Q: What does DFT-PBEsol give for a substitutional Co impurity at the Ga site (Co_Ga) in wurtzite gallium(III) nitride (1 of 18 replaced)?
A: The total spin magnetic moment of the cell is 4 Bohr magnetons and the highest spin moment of any atom is 2.571 Bohr magnetons.

Q: What does HLE17 give for a substitutional Sn impurity at the In site (Sn_In) in orthorhombic InAl₂NP₂ (Imm2) (1 of 5 replaced)?
A: The total spin magnetic moment of the cell is 0.922 Bohr magnetons and the highest spin moment of any atom is 0.152 Bohr magnetons.

Q: What does DFT-PBEsol give for neutral Ge on the Co site (Ge_Co) (site 2 of 2) in monoclinic cobalt metagermanate (C2/c) (40-site supercell)?
A: The total spin magnetic moment of the cell is 21 Bohr magnetons and the highest spin moment of any atom is 2.543 Bohr magnetons.

Q: What does OFR2 give for a substitutional Ta impurity at the Ni site (Ta_Ni) (site 1 of 2) in alpha-nickel molybdate (C2/m) (1 of 4 replaced) (remark: doubtful: the moment doesn't fit the electron count, so bands are partly filled on this k-mesh)?
A: The total spin magnetic moment of the cell is 4.734 Bohr magnetons and the highest spin moment of any atom is 1.519 Bohr magnetons.

Task: estimate the r2SCAN+rVV10 result for Ca substituting for Tl (4-fold site) in Tl4ZrS4 (C2/m) (1 in 12) (remark: doubtful).
Answer: total spin magnetic moment of the cell 0.365 Bohr magnetons and highest spin moment of any atom 0.073 Bohr magnetons

Q: What does DFT-PBEsol give for a substitutional Hg impurity at the In site (Hg_In) in double perovskite Ba₂InSbO₆ (1 of 4 replaced) (remark: doubtful)?
A: The total spin magnetic moment of the cell is 0.407 Bohr magnetons and the highest spin moment of any atom is 0.056 Bohr magnetons.

Q: What does DFT-r2SCAN give for a substitutional Ti impurity at the Sc site (Ti_Sc) in tetragonal Ra₂ScCuO₄ (P4/mmm) (1 of 4 replaced)?
A: The total spin magnetic moment of the cell is 0.997 Bohr magnetons and the highest spin moment of any atom is 0.132 Bohr magnetons.

Task: estimate the DFT (LDA) result for a substitutional Sb impurity at the Se site (Sb_Se) (4-fold site) in monoclinic PbCd₃Se₂Te₂ (Cm) (1 of 8 replaced) (remark: doubtful).
Answer: total spin magnetic moment of the cell 0.014 Bohr magnetons and highest spin moment of any atom 0.002 Bohr magnetons